Calculated properties

[HISS] P_b-type Si dangling bond (•Si≡Si3) near the interface between Si(001) and nitrided SiO2, 1.4 Å into the Si from interface 1 (remark: one site in one model; shallow levels aren't counted): stable charge with the Fermi level at the VBM of Si = 1 e, stable charge with the Fermi level at the CBM of Si = -1 e
[TASK] vacant O site near the interface of the HfO2/SiO2 stack on the (001) face of Si, 0.1 Å into the amorphous HfO2 from interface 2, the first interface of SiO2 with HfO2, at a site bonded to 2 Hf + 1 Si (remark: one site in one model; shallow levels aren't counted; a nearby site is lower; a lower state of another sort isn't counted; the defect moves or rebonds away from this site; includes a wider rearrangement of the stack; a lower structure may be missing): stable charge with the Fermi level at the VBM of Si = 2 e, stable charge with the Fermi level at the CBM of Si = 0.00 e
[TASK] Si vacancy defect near the (001) Si/Si3N4 interface, 5.5 Å into the Si from interface 2, at a site bonded to 4 Si (remark: one site in one model; shallow levels aren't counted): stable charge with the Fermi level at the VBM of Si = 0.00 e, stable charge with the Fermi level at the CBM of Si = -1 e
[TASK] Si4O5N2 layer on Si(001), Si dangling bond (backed by three Si, a model of the Pb1 centre) with B in place of the Si near the interface, 1.1 Å into the Si from interface 2 (remark: one site in one model; shallow levels aren't counted): stable charge with the Fermi level at the VBM of Si = 0.00 e, stable charge with the Fermi level at the CBM of Si = -1 e